crystal, space group, system, method, effective mass of electrons [m_0]
ordered AlSe0.75S0.25, P3m1, -, PBE+D3(BJ), 0.48
ordered Hf0.5Zr0.5Si0.5Ge0.5Te4, -, "freestanding sheet, +2% uniaxial strain along the shortest lattice vector", optB88-vdW, 0.35
Cd2MgSeTe2, P3m1, -, DFT (PBE), 0.08
Mg3Y2As4, P-43m, -, DFT (PBEsol), 0.43
In3Al4P5As2, Cm, +1.2% shear strain between [001] and [010], DFT (PBE), 0.11
RbF, -, sheet, DFT (r2SCAN), 0.85
Hf2ZrSe6, -, freestanding sheet, DFT (PBEsol), 0.31
ordered ZnS0.5Se0.5, P3m1, (0001)-plane biaxial strain: -1%, DFT (PBEsol), 0.13